Computed values

## BaPb₂S₃ (P-3m1, #164)
r2SCAN+rVV10 results
mass per unit volume: 6.34 g/cc
formation energy ΔEcp relative to the most competing phases: 19 meV/atom
E_coh: 4.19 eV/atom

## Li₃Be₂(N₃)N₂ (Pc, #7)
DFT-r2SCAN results
mass per unit volume: 1.83 g/cc
E_coh: 4.21 eV/atom

## RbTi₃Bi₃Te (R-3m, #166)
DFT-r2SCAN results
mass per unit volume: 7.37 g/cc
formation energy ΔEcp relative to the most competing phases: 52 meV/atom
E_coh: 3.46 eV/atom
N(EF): 0.40 per eV per atom

## CsK₂TbCl₆ (R3, #146)
DFT-PBEsol results
mass per unit volume: 2.88 g/cc